Formula  System  Theory  Remark  Areal density of contacts from the film's N to the electrode's Cu [per nm²]  Shortest length of contacts from the film's N to the electrode's Cu [Å]  Mean length of contacts from the film's N to the electrode's Cu [Å]  Areal density of contacts from the film's Al to the electrode's Cu [per nm²]  Shortest length of contacts from the film's Al to the electrode's Cu [Å]  Mean length of contacts from the film's Al to the electrode's Cu [Å]
wurtzite Al0.86B0.14N(0001) film sandwiched between two Cu(111) electrodes under short-circuit boundary conditions  8 cation layers, chemically ordered alloy with zigzag chains of the minority cation, face-centered cubic Cu strained to fit the film, sharp single-domain model, interface from which the polarization points away  r2SCAN+rVV10  not checked against measurements; the electrode is strained by up to 6.1%  16.1  1.97  2.08  19.7  2.56  2.79